DFT results

At the HISS level, Pb on Hf's site in monoclinic HfO2 (P21/c) (net spin 1 μB at charge +1 and 0 μB at charge 0) (remark: from an extrapolated curve; such values missed their lab check) shows a relaxation energy (charge +1, from the geometry of charge 0) of 1.28 eV and a Huang Rhys factor (charge +1, from the geometry of charge 0) of 41.